Simulation summary

crystal	symmetry	case	theory	average phonon thermal conductivity at 300 K from Boltzmann transport with an ML potential [W m-1 K-1]	largest eigenvalue of the κ_l tensor at 300 K (MLIP + BTE) [W m-1 K-1]	smallest principal value of the MLIP-based BTE lattice thermal conductivity tensor at 300 K [W m-1 K-1]	ratio of maximum to minimum directional lattice thermal conductivity at 300 K from the Boltzmann transport equation with a machine learning interatomic potential	directionally averaged lattice thermal conductivity κ_L of the isotopically pure crystal at 300 K from the phonon BTE with an ML potential [W m-1 K-1]	average phonon linewidth-to-frequency ratio at 300 K from the Boltzmann transport equation with a machine-learned interatomic potential [%]
ZnCr2O4	Fd-3m	temperature: 300	Boltzmann equation in PET-OMat, on a structure that the potential relaxed and DFT didn't	36.64	36.64	36.64	1.00	38.02	0.58
monoclinic PbLa2V2WO12	C2/c, No. 15	temperature: 300	Boltzmann equation in PET-MAD, on a structure that the potential relaxed and DFT didn't	1.20	1.39	0.98	1.42	1.20	4.50